Calculated properties

## InAl3TeSe3 in No. 8
PET-OMat-S+D3(BJ) (machine-learned potential) results
formation energy: -0.51 eV per atom

## Rb2PoI6 in I4/m
HSE06 hybrid DFT results
formation energy: -0.99 eV per atom

## ordered Ga0.4Al0.6P in No. 119
DFT-LDA results
formation energy: -0.53 eV per atom

## Ca2AlNbO6 in No. 225
vdW-DF-cx results
formation energy: -3.25 eV per atom

## Re2MoS5Te in No. 8
r2SCAN+D3(BJ) results
formation energy: -0.55 eV per atom

## BaHfP2O8 in P-3m1
HSE06 hybrid DFT results
formation energy: -3.09 eV per atom

## Ti3Zn2Ga in No. 123
DFT (PBEsol) results
formation energy: -0.33 eV per atom

## Ti4TaCo5 in No. 123
DFT (PBEsol) results
formation energy: -0.36 eV per atom

## BaLaCuS2Se in No. 63
vdW-DF2 results
formation energy: -1.87 eV per atom

## TaTi2Si3C6 in P3m1
MS2 results
formation energy: -0.03 eV per atom

## Ca2La4Pd5Pt in I4/mmm
r2SCAN+SOC results
remark: doubtful: it includes the strain energy of another functional's geometry
formation energy: -0.81 eV per atom

## MgScIrNi in F-43m
r2SCAN meta-GGA results
formation energy: -0.59 eV per atom

## In3B2P2As3 in No. 160
HSE06 hybrid DFT results
formation energy: 0.13 eV per atom

## PtNiSi in No. 129
vdW-DF-cx results
remark: doubtful: it includes the strain energy of another functional's geometry
formation energy: -0.67 eV per atom

## Ag9Li in No. 123
SOGGA results
formation energy: -0.03 eV per atom

## MgCdHgTe3 in P-4m2
PET-OMAD-S (machine-learned potential) results
formation energy: -0.44 eV per atom

## HfNb2VN4 in No. 156
r2SCAN meta-GGA results
formation energy: -1.35 eV per atom

## Cd4Zn2Se2TeS3 in No. 1
DFT (PBEsol) results
formation energy: -0.60 eV per atom

## Sn2Si2CGe3 in No. 38
mBEEF results
remark: doubtful: it includes the strain energy of another functional's geometry
formation energy: 0.40 eV per atom

## TiMoS2Se2 in No. 187
DFT (PBEsol) results
remark: doubtful: it includes the strain energy of another functional's geometry
formation energy: -0.96 eV per atom

## ordered In0.8Ga0.2N in No. 166
vdW-DF results
remark: doubtful: it includes the strain energy of another functional's geometry
formation energy: 0.24 eV per atom

## NaAlS2 in I-4m2
MACE-MPA-0 (machine-learned potential) results
formation energy: -1.15 eV per atom

## Hf2ZrAl in No. 123
RPA@r2SCAN results
formation energy: -0.24 eV per atom

## Hf3S3Se2Te in No. 8
optB88-vdW results
remark: doubtful: it includes the strain energy of another functional's geometry
formation energy: -1.49 eV per atom